According to r2SCAN+U, monoclinic MnP2O6 (manganese(II) metaphosphate) in C2/c has a 1D u_rms(Mn) at 298 K of 0.088 angstrom, a 1D u_rms(P) at 298 K of 0.079 angstrom and a 1D u_rms(O) at 298 K of 0.104 angstrom.